Compound, Case, Functional, Remark, Result
reaction CH2C(CH)CH2* + O* → CH2C(C)CH2* + OH* on the Ru(0001) surface, -, rev-vdW-DF2, this method missed its lab check, activation barrier with respect to the separately adsorbed reactants 1.47 eV
low-density a-InGaZnO4 model with ρ = 4.75 g·cm⁻³, "O atom (bonded to 2 In and 1 Zn; 3.50 Å from the defect) at interstitial H (charge -1; as a hydroxyl; nearest metals Zn at 2.4 Å, In at 2.6 Å, In at 2.6 Å, In at 2.9 Å and Zn at 3.2 Å)", DFT-r2SCAN, "such values missed their lab check; a learned potential made the glass; it may ionize in a larger cell; metals trap two of the electrons, and in HSE06 such forms are almost never as stable as charge +1", ¹⁷O quadrupolar coupling constant C_Q 3.60 MHz; electric field gradient asymmetry parameter 0.62
gaseous ReO2Cl2⁻, "singlet, anion of: dichlorodioxorhenium", ωB97X-D3(BJ), -, Re Hirshfeld charge 0.43 e; Hirshfeld charge per O atom -0.38 e; Hirshfeld charge per Cl atom -0.33 e
one In dopant at a first-layer Nb lattice site of the Nb(110) slab, -, r²SCAN+rVV10 on rescaled rev-vdW-DF2 geometries, the same calculation in rev-vdW-DF2 missed its lab check on pure metals, ΔE for host + InH3(g) → host with In in place of one Nb + 3/2 H2(g) + Nb(s) -3.31 eV; segregation energy E_seg with respect to the same type of site at a depth of 4.6 Å (negative if this site is favoured) -0.82 eV
the gas-phase ion-pair formation e⁻ + CrO2Cl2 → CrO2Cl⁺ + Cl⁻ + e⁻, -, r²SCAN-D4//ωB97X-D3(BJ), not checked against measurements, thermodynamic threshold (T = 0 K) 10.18 eV
methylated amorphous SiO2 with 2.8 Si-CH3/nm² and 1.4 OH/nm² (model of SiOCH), "reaction O-H* + SiH2(NEt2)2 → O-SiH2(NEt2)* + HNEt2 (SiH2(NEt2)2 = bis(diethylamino)silane) at a full inhibitor layer of (dimethylamino)trimethylsilane (bound by SiMe3(NMe2) + H* → SiC3H9* + C2H7N; 0.7 per nm²), cell footprint 1.45 nm²", rev-vdW-DF2//r²SCAN+rVV10, not checked against measurements; one patch of a glass that a learned potential made; the by-product is still bonded; the slab may have a lower form, reaction energy ΔEr from isolated reactants to the intermediate before by-product release -0.59 eV
"calcium and silicon co-doped GaN, hexagonal BN-like polymorph with planarity enforced, 12.5% and 12.5% of cation sites respectively", "zero stress, one Ga36Ca6Si6N48 special quasirandom structure (SQS)", DFT-PBEsol, not checked against measurements, unit-cell dimension a 3.388 Å; lattice parameter c 4.583 Å
otherwise H-terminated 4H-SiC(0001) with bilayer steps, "reaction CH3* + H* → CH4(g) (recombinative desorption) at two neighbouring atoms of a step's edge (C-CH3 and C-H), cell cross-section 2.62 nm² parallel to the surface", RPBE//r²SCAN+rVV10, not checked against measurements; its electronic state is in doubt, reaction energy with products still adsorbed 2.46 eV; desorption energy of the volatile product -0.08 eV
bare Ir(111), "O atom (bonded to H and C, and to Ir of the surface; donating an H bond to O) of intact adsorbed hexafluoroacetylacetone (enol), coverage 0.98 per nm²", r²SCAN on r²SCAN+rVV10 geometries, -, "atoms-in-molecules (AIM) charge on O in the ground state -1.16 e; Bader charge on O in the core-hole state, including the charge of the hole -0.77 e; increase in the adsorbate's Bader electron population with the core hole (an overestimate of the charge transfer) 0.66"
"a-SiBCN (8 at.% H, Si28B24N54C8H10 supercell)", "one H2O molecule, at the limiting constriction of one cell, ringed by 3 Si, 4 B, 1 C and 6 N atoms, centre 1.63 Å from the nearest atom of the unperturbed matrix, nearest contact H–N at 1.64 Å", transition-state theory on r²SCAN+rVV10, "not checked against measurements; the glass is a bond-switching model; for the intact gas, which may also react with the glass; uncertain by an order of magnitude or more; a real film may be far more permeable", "log_10 of the 200 °C dilute-gas permeability through that cell, expressed in mol s⁻¹ m⁻¹ Pa⁻¹ -25.5; log_10 of the 400 °C dilute-gas permeability through that cell, expressed in mol s⁻¹ m⁻¹ Pa⁻¹ -22.7"
clean α-Al2O3(0001) surface, "ordered monolayer of the phosphonic acid C2H7O3P (R-PO(OH)2 → RPO3H* + H*, R = ethyl, H* on a surface anion), molecules packed at 3.41 per nm², 2 to a cell", rev-vdW-DF2, "this kind of calculation missed its lab check; protons moved, so the layer isn't quite the equation's product; includes a rearrangement of the surface", "monolayer thickness d between the uppermost atoms of the uncoated substrate and of the molecules, neglecting H 5.3 Å"
"FE KNbO3 (tetragonal, P4mm, (001) orientation) between the Ru-terminated faces of two RuAl(001) electrodes shorted together", "17 cation planes with NbO2 outermost, RuAl (structure type CsCl) strained to the film's in-plane cell, sharp-interface monodomain model", PBEsol with a finer k-mesh on r²SCAN+rVV10 geometries, "the same calculation in r2SCAN+rVV10 missed its lab check; the electrode is strained by up to 5.8%; sensitive to the k-mesh; carriers spilled into the film in r2SCAN+rVV10, so barriers and fields reflect a pinned band edge, not the interface; includes any change in the interface's bonding", ferroelectric modulation of the electron barrier height (polarisation away from minus towards the electrode) 0.56 eV
amorphous ternary oxide containing gallium and zinc in a mole ratio of 2 to 1, "O atom (bonded to 3 Ga and 1 Zn; 2.96 Å from the defect) at interstitial H (charge +1; as a hydroxyl; nearest metals Ga at 2.4 Å, Ga at 2.5 Å, Zn at 2.8 Å, Zn at 2.9 Å and Zn at 3.3 Å)", DFT-r2SCAN, such values missed their lab check; a learned potential made the glass; includes a lasting rearrangement of the glass, ¹⁷O quadrupolar coupling constant C_Q 2.40 MHz; electric field gradient asymmetry parameter 0.14
one Ag atom on free-standing graphene with a trivacancy, -, HSE06+rVV10 on r²SCAN+rVV10 geometries, not checked against measurements; leaving the opening costs more, through-plane migration barrier across the sheet from the deepest site 1.13 eV
InF3(01-12) facet, "reaction InBr3* → In vacancy + InBr3(g) at a top In atom (originally bonded to 6 F), simulation cell with a 1.17 nm² cross-section parallel to the surface", ωB97M-V//r²SCAN+rVV10, not checked against measurements; a state may be metastable, desorption energy of the etching product 2.94 eV
gas-phase reaction Fe(CO)4(py) → Fe(CO)4 + pyridine, py: pyridine, PBE0-D3(BJ), -, "r(Fe-N), leaving ligand, reactant geometry 2.042 Å; Wiberg-Mayer bond order to the leaving group (total) 0.32; relaxed bond stiffness (inverse compliance) of the bond being cleaved 142 N/m; Σq_Bader over the atoms of the leaving ligand, reactant state 0.13 e; vertical bond dissociation energy, electronic energy only 191 kJ/mol"